DFT results

formula, symmetry, case, functional, ionization energy (G0W0) [eV], electron affinity χ at the G_0W_0 level [eV]
K2UO4, I4/mmm, (001) surface, band alignment in G0W0 (on r2SCAN's bands), 5.30, 0.30